Simulation summary

When Cu2InAlS2TeSe in P1 (1 + 1 superlattice) is calculated with PET-MAD-S 1.6 (machine-learned potential), the elastic Debye temperature is 266.5 K.
When Cu2GeTeSe2 in Cmc21 is calculated with PET-OMat-S (machine-learned potential), the elastic Debye temperature is 232.9 K.
We ran EAM (force field) on AuPd4 in Immm, No. 71 and found that its elastic Debye temperature is 238.7 K.
We ran hybrid DFT (HSE06) on InGaP2 in P3m1 (1 + 1 superlattice) and found that its elastic Debye temperature is 364.4 K.
When BaMgO4 in C2, No. 5 is calculated with MACE-MPA-0 (machine-learned potential), the elastic Debye temperature is 359.0 K.
When TaTiCo6 in I4mm (1 + 1 superlattice) is calculated with MACE-MPA-0 (machine-learned potential), the elastic Debye temperature is 414.7 K.
We ran SevenNet-l3i5 (machine-learned potential) on Ge4La2NiPt in Amm2, No. 38 (1 + 1 superlattice) and found that its elastic Debye temperature is 223.9 K.
We ran DFT-PBEsol on Pt2AuZn in P4/mmm and found that its elastic Debye temperature is 249.9 K.